DFT results

Calculations on the (11-20) surface of Al4P2AsSb [R3m] (8.1 Å film) with PBE yield an electron affinity of 4.24 eV.
Calculations on the (110) Li2 O3 Si1 surface [Cmc21, no. 36] (film 9.3 angstroms in thickness) with PBEsol+D3 yield an electron affinity of 1.34 eV.